Computed values

Compound; System; Theory; Remark; Thermochemical threshold at 0 K [eV]
the gas-phase dissociative electron attachment e⁻ + n-C3F7OCH3 → CH3OCF2CFCF3 + F⁻; parent molecule: heptafluoropropyl methyl ether; B2GP-PLYP-D3(BJ)//ωB97X-D3(BJ); not checked against measurements; 1.54
the gas-phase dissociative ionization e⁻ + GaEt3 → GaEt2⁺ + C2H5 + 2 e⁻; -; PBE0-D3(BJ)//ωB97X-D3(BJ); not checked against measurements; 8.61
dissociative ionization of gas-phase MoHF2 by electron impact to give MoF2⁺ + H + 2e⁻; -; ωB97M-V//ωB97X-D3(BJ); not checked against measurements; 11.38
electron-induced dipolar dissociation of gaseous GeCl3(NC4H8) into Cl⁻ and GeCl2(NC4H8)⁺; ligand: pyrrolidino; B2GP-PLYP-D3(BJ)//ωB97X-D3(BJ); not checked against measurements; 7.39
dissociative electron attachment to gas-phase W(NO) giving NO⁻ and W; -; CCSD(T)//ωB97X-D3(BJ); "not checked against measurements; some of this molecule's thresholds have a large triples correction; a ground state's spin is unsure"; 2.90
gas-phase dissociative ionization e⁻ + HfCp2Br2 → HfCp2Br + Br⁺ + 2 e⁻; -; B2GP-PLYP-D3(BJ)//ωB97X-D3(BJ); not checked against measurements; 15.77
gas-phase ion-pair formation e⁻ + SiH(OEt)2 → SiH(OEt)⁻ + OEt⁺ (rearranged) + e⁻; -; B2GP-PLYP-D3(BJ)//ωB97X-D3(BJ); not checked against measurements; 9.35
the gas-phase dissociative electron attachment e⁻ + MoOF3 → MoOF2 + F⁻; -; r2SCAN-D4//ωB97X-D3(BJ); not checked against measurements; 1.56